First-principles data

r2SCAN+rVV10 run on BaAg2SnSb2 in P-3m1 finished: average Ba Bader charge = 1.30 e, average Ag Bader charge = -0.18 e, average Sn Bader charge = 0.44 e, average Sb Bader charge = -0.69 e
r2SCAN+rVV10 run on HfCuBi in I4/mmm finished: average Hf Bader charge = 1.13 e, average Cu Bader charge = -0.69 e, average Bi Bader charge = -0.43 e
r2SCAN meta-GGA run on EuCeN2 in #166 finished: unscreened plasma frequency = 0.86 eV, Fermi velocity v_F (rms) = 0.84 ×10⁵ m/s, figure of merit ρ_0λ = 73.4 ×10⁻¹⁶ Ω m², smallest intraband plasma frequency = 0.67 eV, ω_p,max = 0.93 eV, ρλ along the most favorable axis = 60.6 ×10⁻¹⁶ Ω m²
r2SCAN+rVV10 run on Ca6RhBi2 in P-62m (remark: metallic, and in good metals electrons carry most of the heat) finished: Pugh's ratio B/G = 1.68, longitudinal elastic wave velocity (v_l) = 3.88 km/s, S-wave velocity V_S = 2.24 km/s, v_m = 2.48 km/s, θ_D = 238 K, minimum lattice thermal conductivity = 0.48 W/mK
r2SCAN meta-GGA run on WMo6 in I4/mmm finished: real dielectric function ε_1(633 nm) = 3.9, imaginary part of the dielectric constant at a wavelength of 633 nm = 31
r2SCAN+rVV10 run on YAgP2Se6 in P-31c finished: V/N = 25.5 A^3/atom
r2SCAN meta-GGA run on TaSr2TlO6 in #14 finished: b-axis hole mass m_h,b = 1.7 m_0, hole mass along the a-axis = 1.7 m_0, effective mass of holes along c* = 3.3 m_0
r2SCAN meta-GGA run on Ti5Hf in #189 finished: interband contribution to ε_2 at 3 eV = 16, interband contribution to ε_2 at 5 eV = 7.3